DFT results

When CeInPt in P6̄2m is calculated with r2SCAN meta-GGA, the Vzz(In) is 1.10 ×10²¹ V/m², the In quadrupolar coupling constant CQ (absolute value) is 20.4 MHz and the maximum indium nuclear quadrupole resonance (NQR) frequency is 3.12 MHz.
When GeMn₆Si in P4/mmm is calculated with r2SCAN + SOC, the magnetocrystalline anisotropy constant is -0.63 MJ/m³ and the magnetic anisotropy energy (MAE) is -0.069 meV per magnetic atom.
We ran r2SCAN meta-GGA on CrNi6Zn in P4/mmm and found that its mean spins by Hirshfeld partitioning (Cr) is 2.35 μB.
We ran r2SCAN meta-GGA on the 197Au Mössbauer spectrum of MgRhAuIn in P4mm and found that its quadrupole splitting ΔEQ of Au is -0.88 mm/s, its Vzz(Au) is -8.33 ×10²¹ V/m² and its gold electric field gradient (EFG) asymmetry parameter is 0.00.
When Au₄BaSr₃ in Im3̄m is calculated with r2SCAN meta-GGA, the gold electric field gradient (EFG) asymmetry parameter is 0.00, the Au quadrupolar coupling constant CQ (absolute value) is 120 MHz and the maximum gold nuclear quadrupole resonance (NQR) frequency is 59.9 MHz.
When CuSiZr₄ in P4/mcc is calculated with r2SCAN meta-GGA, the elastic constant C66 is 28.4 GPa.
When an antimony-for-tin substitution (Sb_Sn) in magnesium tin nitride in Pna2₁ (reservoirs: phases into which the host would decompose) is calculated with r2SCAN with HSE06 band edges, the defect formation energy with EF halfway between the VBM and CBM is -0.02 eV.
When ZrMnPd14 in P4/mmm is calculated with r2SCAN + SOC, the zirconium orbital moment m_orb for S ∥ c is 0.000 μB, the manganese orbital moment m_orb for S ∥ c is 0.014 μB, the orbital magnetic moment of zirconium with spins along [110] is 0.002 μB and the orbital magnetic moment of manganese with spins along [110] is 0.016 μB.
We ran r2SCAN + SOC on TaCoPd2 in Amm2 and found that its orbital magnetic moment of cobalt with spins along [0 1 −0.12] is 0.084 μB.
We ran r2SCAN+rVV10 with HSE06 band edges on the GeSb₂Te₄ (0001) [R3̄m]/CaI₂ (0001) [P3̄m1] interface (remark: this method missed its lab check) and found that its conduction band step from CaI₂ to GeSb₂Te₄ is -1.97 eV.
When electrons in K2AgVS4 in Fddd is calculated with HSE06 + SOC, the Seebeck coefficient at 900 K and a carrier concentration of 1e+18 cm⁻³ is -812 μV/K, the Seebeck coefficient at 900 K and a carrier concentration of 1e+19 cm⁻³ is -614 μV/K, the Seebeck coefficient at 900 K and a carrier concentration of 1e+20 cm⁻³ is -416 μV/K and the Seebeck coefficient at 900 K and a carrier concentration of 1e+21 cm⁻³ is -217 μV/K.
When Ir₄Mg₈Sr in I4/mmm is calculated with r2SCAN meta-GGA, the Vzz(Ir) is -41.1 ×10²¹ V/m² and the iridium electric field gradient (EFG) asymmetry parameter is 0.23.
We ran r2SCAN meta-GGA on Au₂NiSc₈ in C2/m and found that its Vzz(Au) is -19.6 ×10²¹ V/m², its gold electric field gradient (EFG) asymmetry parameter is 0.49, its Au quadrupolar coupling constant CQ (absolute value) is 260 MHz and its maximum gold nuclear quadrupole resonance (NQR) frequency is 135 MHz.
When MgNiPt₂ in Cmmm is calculated with r2SCAN meta-GGA, the Vzz(Pt) is 17.0 ×10²¹ V/m² and the platinum electric field gradient (EFG) asymmetry parameter is 0.30.
When gold-197 Mössbauer spectra of Au₂CuHf₃Zn₃ in P6̄2m is calculated with r2SCAN meta-GGA, the quadrupole splitting ΔEQ of Au is 2.63 mm/s, the Vzz(Au) is 24.8 ×10²¹ V/m² and the gold electric field gradient (EFG) asymmetry parameter is 0.00.
When CuInMnSe₃ in Cm is calculated with r2SCAN meta-GGA, the spin-wave velocity along the slowest direction is 1.2 km/s.
When AlRb₆S₄ in P6₃mc is calculated with r2SCAN+rVV10, the volume per atom is 32.8 Å³/atom.
We ran r2SCAN with HSE06 band edges on a gallium-for-germanium substitution (Ga_Ge) in GeI₆K₂O₁₈ in R3̄ and found that its charge-state transition level (3+/0) referenced to the VBM is 0.79 eV and its charge-state transition level (3+/0) under the CBM is 3.74 eV.
When electrons in K5AuAs2 in P63/mmc is calculated with HSE06 + SOC, the Seebeck coefficient at 300 K and a carrier concentration of 1e+20 cm⁻³ is -41 μV/K.
When Fe₂Zn₅ in P4/mbm is calculated with r2SCAN + SOC, the magnetocrystalline anisotropy constant is 0.0050 MJ/m³ and the magnetic anisotropy energy (MAE) is 0.0015 meV per magnetic atom.
When Al₂AsCuSe₂ in I4̄m2 is calculated with r2SCAN meta-GGA (remark: signs depend on the cell's orientation), the r51 is -0.27 pm/V and the r13 is 0.05 pm/V.
We ran r2SCAN meta-GGA on iridium-193 Mössbauer spectra of Ga₄IrLa₂Rh₃ in P4̄m2 and found that its quadrupole splitting ΔEQ of Ir is 4.04 mm/s, its Vzz(Ir) is 26.2 ×10²¹ V/m² and its iridium electric field gradient (EFG) asymmetry parameter is 0.00.
We ran r2SCAN+rVV10 on Ga₅P₃Te₃ in Pmm2 and found that its 1D u_rms(Ga) at 298 K is 0.096 Å, its 1D u_rms(P) at 298 K is 0.087 Å and its 1D u_rms(Te) at 298 K is 0.104 Å.
We ran r2SCAN with HSE06 band edges on a silicon-for-vanadium substitution (Si_V) in aluminium vanadate in P1̄ (2i site, fractional coordinates 0.2, 0.1, 0.84, growth regime where this defect forms most readily) (remark: further charges may be stable) and found that its defect formation energy with EF halfway between the VBM and CBM is 1.14 eV.